Simulation summary

* polar orthorhombic Pca21 phase of ZrO2 with sulfur on 1.56% of the anion sites, Zr32O63S cell at zero stress, coherent polarization reversal in which polar layers become spacers and vice versa: DFT-LDA (remark: the same calculation in r2SCAN+rVV10 missed its lab check; the saddle didn't fully converge; real films switch at far lower fields) intrinsic coercive field from the path's steepest slope (forward) 11.2 MV/cm, intrinsic coercive field from the path's steepest slope (backward) 8.9 MV/cm
* non-defective Hf–O bond near the amorphous HfO2/1L-WS2 interface, 2.2 Å into the amorphous HfO2 from interface 1, total charge 0, reaction: Hf-O + HF → Hf-F + H-O: r²SCAN+rVV10 (remark: one path at one site in one model; a doubtful saddle; no saddle lies above both ends; not checked against measurements) energy of the transition state relative to the neutral site alone and HF in the gas 0.11 eV
* fluorinated m-HfO2(-111) with 18.3 F/nm², reaction Hf(NH2)* + 3 F* → Hf vacancy + HfF3(NH2)(g) at a top Hf atom (originally bonded to 6 F; already out on the surface, 6.3 Å from its lattice site), on a reconstructed surface, cell area 1.31 nm²: HSE06-D3(BJ)//r²SCAN+rVV10 (remark: not checked against measurements; the surface has many rebuilt forms, and lower ones may exist; the surface is metastable, as it has a lower form) desorption energy of the etch product 2.80 eV
* α-cristobalite SiO2(101) with 4.9 OCH3 per nm², surface O atom (bonded to Si, and to Si of the adsorbate; 0.8 Å below the adsorbate-free surface's top heavy atom) beside reacted SiCl4 (split into Cl3Si (on O) and CH3Cl (with CH3 from the slab, with no bond to the surface)), coverage 0.61 per nm²: HSE06 ΔSCF on r²SCAN+rVV10 geometries (remark: its lab check passed, but had no case like this; other products may be lower) core-level O 1s binding energy (from the vacuum level of the adsorbate-free surface, calibrated to one measured line) 537.39 eV, core-level O 1s binding-energy shift (relative to the substrate's own line) 0.59 eV
* inward diffusion of B at the Si-terminated NiSi2(111) surface, 2.0 B atoms/nm², from its most stable site on the surface to that up to 2.58 Å deep: rev-vdW-DF2 (remark: not checked against measurements; a lower route may have been missed; rough, as the saddle is mainly a motion of other atoms; the saddle leads to a state with a displaced host atom) zero-point correction to the barrier -0.02 eV, rate prefactor (300 °C) 7.5e+12 s⁻¹
* a single Co adatom on Al(111) with Zn in a quarter of its top layer: r²SCAN+rVV10 (remark: not checked against measurements; a lower site may have been missed; the adatom is metastable, as it's lower once it enters or rearranges the surface; functionals disagree on its spin; the added element's arrangement is assumed) hopping diffusion barrier in the easiest direction 0.183 eV
* non-crystalline Al2O3 layer over a non-crystalline In3GaZn2O8 underlayer, O atom (bonded to 1 S at 1.61 Å, 1 Al at 1.93 Å and 1 In at 2.35 Å; bonded to the added S; 1.8 Å into the amorphous In3GaZn2O8 from the interface) at an O vacancy with added S (charge +6; 1.1 Å into the amorphous In3GaZn2O8 from the interface) in a stack: HSE06 ΔSCF (remark: atoms' shifts narrowly missed their lab check; one small model of the interface; includes a wider rearrangement of the stack; an unsure alignment; atoms move off their sites; the passivant doesn't stay bonded at the defect) core-level O 1s binding-energy shift (relative to the mean line inside the amorphous In3GaZn2O8 without the defect) 4.69 eV
* AlN, Pd atom occupying an Al lattice site (PdAl), charge +2, spin 1/2, about Cs symmetry, nucleus: Pd with 4 N at 1.96 to 2.00 Å, part of the defect and with the most spin: r²SCAN on HSE06 geometries net spin on the atom (in its Voronoi cell) 0.354 electrons